Computed values

Formula & Theory & Remark & log10 of the first-order rate coefficient at the high-pressure limit, in s⁻¹, at 200 °C & log10 of the first-order rate coefficient at the high-pressure limit, in s⁻¹, at 300 °C & log10 of the first-order rate coefficient at the high-pressure limit, in s⁻¹, at 400 °C \\
\hline
the gas-phase reaction ZnCl(OEt) → ZnHCl + MeCHO & transition-state theory on ωB97M(2)//PBE0-D3(BJ) & not checked against measurements & -3.4 & -0.5 & 1.6 \\
gas-phase reaction W(NEt2)5 → W(NHEt)(NEt2)4 + C2H4 & transition-state theory on r²SCAN-D4//PBE0-D3(BJ) & not checked against measurements & -15.2 & -10.1 & -6.6 \\